DFT results

an adlayer of hfac on Ir(111), 1.61 nm² cell, hfac: hexafluoroacetylacetonate by RPBE//rev-vdW-DF2 (remark: not checked against measurements; a forced packing, past saturation) -> mean formation energy per adsorbate (3.7 per nm², against H2O(g), CH4(g), HF(g) and H2(g)) 13.98 eV
monoclinic (P21/c) Hf0.5Zr0.5O2 with Ca on 3.12% of the cation sites and compensating vacancies on 1.56% of the O sites, clamped to the polar phase's (001) plane at -2% biaxial strain, in its own lowest orientation, one quasi-random Zr16Hf15CaO63 cell by r2SCAN+rVV10 (remark: not checked against measurements) -> mean static permittivity (at fixed strain) 17.5, static permittivity normal to the film (at fixed strain, with its long axis along the film's normal and its twofold axis in the film's plane) 15.1, mean optical permittivity 4.71, lowest principal static permittivity (at fixed strain) 14.8, middle principal static permittivity (at fixed strain) 18.4, highest principal static permittivity (at fixed strain) 19.2